DFT results

KNa₄GeAs₃ (Pnma)
functional: r²SCAN+rVV10
absolute value of the nuclear quadrupole coupling constant of germanium: 64.7 MHz
Ge NQR frequency ν_NQR (highest line): 10.8 MHz